Calculated properties

Within r2SCAN+U, Ca₂CrVO₇ in Cm, No. 8 is found to have an elastic shear modulus of 30.2 GPa, an elastic modulus of 80.5 GPa, a lateral contraction ratio ν of 0.33, a density ρ of 3.05 g cm⁻³, a bulk modulus of 77.1 GPa and an elastic anisotropy index Aᵁ of 1.6.

Within r2SCAN+rVV10, SbNS in P21/c is found to have an elastic shear modulus of 4.2 GPa, an elastic modulus of 10.7 GPa, a lateral contraction ratio ν of 0.28, a density ρ of 3.06 g cm⁻³, a bulk modulus of 6.4 GPa and an elastic anisotropy index Aᵁ of 11.

CrCuAl in P4/nmm, No. 129 was studied in DFT-r2SCAN, where its elastic shear modulus equals 84.3 GPa, its elastic modulus equals 201 GPa, its lateral contraction ratio ν equals 0.19, its density ρ equals 6.18 g cm⁻³, its bulk modulus equals 109 GPa and its elastic anisotropy index Aᵁ equals 0.84.

Within DFT-r2SCAN, Mg₃Pd₂Ga₂ in R3̄m, No. 166 is found to have an elastic shear modulus of 42.4 GPa, an elastic modulus of 110 GPa, a lateral contraction ratio ν of 0.29, a density ρ of 5.92 g cm⁻³, a bulk modulus of 84.0 GPa and an elastic anisotropy index Aᵁ of 0.50.